Calculated properties

Compound & System & Method & Remark & Closest H···F contact, H of the molecule to F of an inhibitor [Å] & Hf height of the precursor above the pristine layer's top heavy atom [Å] & net Bader charge on the adsorbed molecule [e] \\
\hline
bare Ru(0001) & tetrakis(dimethylamido)hafnium adsorbed on a full inhibitor layer of CF3COOH (bound by CF3COOH → C2O2F3* + ½ H2; 6.3 per nm²), less one molecule per cell,, 1.57 nm² cell & r2SCAN+rVV10 & the adsorbed precursor is ionized, so this holds only at about one per cell & 2.47 & 3.6 & 0.41 \\